Calculations on Ra2MgF6 [I4/mmm, #139] with DFT-HSE06 yield a cell length a of 4.125 Å, a unit-cell edge length c of 16.92 Å, a density of 6.812 g/cc, an average nearest-neighbor distance of 2.288 Å and a smallest interatomic separation of 1.925 Å.
Calculations on Zr substituting for Ta in VTaO4 [I41md] (1 in 6) with DFT-r2SCAN yield a cell length a of 6.612 Å, a unit-cell edge length c of 6.072 Å, an average distance from the dopant site to its 6 nearest neighbors of 2.091 Å and a relative variation of the volume per atom of 0.223 %.
With DFT-r2SCAN, we obtain for Li substituting for Mg (site 2 of 4) in Mg6CuGa [Amm2] (1 in 24) a cell length a of 4.750 Å and a relative variation of the volume per atom of -0.319 %.
Calculations on LaPdSi [P6_3/mmc, #194] with DFT-r2SCAN yield a cell length a of 4.239 Å and a unit-cell edge length c of 8.699 Å.
Calculations on Na-site Pt in NaAg2BiBr6 [R3, #146] (substitution level 1/4) with DFT-r2SCAN yield a cell length a of 7.201 Å and a relative variation of the volume per atom of -1.987 %.
Calculations on TiRu3Al2 [P-3m1, #164] with DFT-r2SCAN yield a cell length a of 4.276 Å, a unit-cell edge length c of 5.179 Å, a density of 8.203 g/cc, an average nearest-neighbor distance of 2.584 Å and a smallest interatomic separation of 2.581 Å.
Calculations on Sc-site Bi in ScHCl [R-3m, #166] (substitution level 1/8) with r²SCAN+D3(BJ) yield a cell length a of 3.552 Å, a unit-cell edge length c of 26.39 Å, an average distance from the dopant site to its 4 nearest neighbors of 2.642 Å and a relative variation of the volume per atom of 5.588 %.
Calculations on C-site O (site 3 of 3) in Ti3V3C5N [P4/mmm, #123] (substitution level 1/20) with DFT-r2SCAN (remark: doubtful: the cells may be in different spin or electronic states, so their differences needn't come from the stated change) yield a cell length a of 2.995 Å, a unit-cell edge length c of 12.67 Å and a relative variation of the volume per atom of 0.396 %.
Calculations on Y3O4Cl [Cmcm] with DFT-r2SCAN yield a cell length a of 4.023 Å, a unit-cell edge length b of 11.62 Å and a unit-cell edge length c of 11.60 Å.
With r²SCAN+rVV10, we obtain for Se-site Cl (site 4 of 4) in TiSnPt2Se8 [P-1, #2] (substitution level 1/16) a cell length a of 3.706 Å, a unit-cell edge length b of 6.498 Å, a unit-cell edge length c of 12.04 Å, an average distance from the dopant site to its 3 nearest neighbors of 2.708 Å and a relative variation of the volume per atom of 1.901 %.
With DFT-PBEsol, we obtain for wolframite-type nickel molybdate (remark: not the ground state) a cell length a of 4.507 Å, a unit-cell edge length b of 5.611 Å, a unit-cell edge length c of 4.853 Å, a density of 5.917 g/cc, an average nearest-neighbor distance of 1.866 Å and a conventional unit-cell parameter β of 90.70 °.
With DFT-PBEsol, we obtain for AlSn11Ge16Te28 [Cm, #8] a cell length a of 14.72 Å, a unit-cell edge length b of 8.527 Å and a unit-cell edge length c of 25.41 Å.
Calculations on a two-dimensional (2D) nanosheet of ordered Hf0.6Zr0.2Ti0.2Se2 with DFT-PBEsol yield a cell length a of 7.349 Å, a unit-cell edge length b of 15.99 Å and an out-of-plane distance between the outermost atoms of 3.226 Å.
With DFT-PBEsol, we obtain for Cl-site F in RbBr2Cl [P-1, #2] (substitution level 1/6) a cell length a of 6.047 Å, a unit-cell edge length b of 7.552 Å, a unit-cell edge length c of 8.533 Å, an average distance from the impurity site to its closest neighbour of 2.151 Å and a relative variation of the volume per atom of -0.817 %.
With DFT-r2SCAN, we obtain for Zr-site Hf (3-fold site) in Zr3GeN2 [P6_3/mmc, #194] (substitution level 1/18) a cell length a of 3.233 Å, a unit-cell edge length c of 19.18 Å, an average distance from the dopant site to its 3 nearest neighbors of 2.243 Å and a relative variation of the volume per atom of -0.240 %.
With DFT-r2SCAN, we obtain for a two-dimensional (2D) nanosheet of TaMo3S4Se4 a cell length a of 3.304 Å, a unit-cell edge length b of 11.41 Å and an out-of-plane distance between the outermost atoms of 3.486 Å.